Calculated properties

Q: What does HSE06 on r2SCAN geometries give for Sn-doped InGaZnO₄ (R3m, 25% of In sites substituted, 3.1×10²¹ cm⁻³) (crystal with Ga and Zn in separate layers, periodic array of neutral dopants, at the undoped r2SCAN lattice, no spin-orbit coupling) (remark: this method missed its lab check)?
A: The calculated doped-minus-undoped band gap difference using the host-like band edges is -0.549 eV.

Task: estimate the TASK on r2SCAN geometries result for the R3m phase of InGaZnO₄ with aluminum impurities occupying 4% of the indium lattice sites (4.9×10²⁰ per cm³) (crystal with Ga and Zn in separate layers, periodic array of neutral dopants, at the undoped r2SCAN lattice, no spin-orbit coupling) (remark: the same calculation in HSE06 missed its lab check).
Answer: calculated doped-minus-undoped band gap difference using the host-like band edges 0.006 eV

Q: What does LAK on r2SCAN geometries give for Mo-doped ZnO (P63mc, 2.08% of Zn sites substituted, 8.8×10²⁰ cm⁻³) (periodic array of neutral dopants, at the undoped r2SCAN lattice, no spin-orbit coupling) (remark: the same calculation in HSE06 missed its lab check)?
A: The calculated doped-minus-undoped band gap difference using the host-like band edges is -0.013 eV.

Task: estimate the TASK on r2SCAN geometries result for bismuth-doped SiGe (F-43m) with a dopant concentration of 3.7×10²⁰ atoms/cm³ (1.56% of the silicon replaced) (ordered alloy, periodic array of neutral dopants, at the undoped r2SCAN lattice, no spin-orbit coupling) (remark: the same calculation in HSE06 missed its lab check).
Answer: calculated doped-minus-undoped band gap difference using the host-like band edges -0.045 eV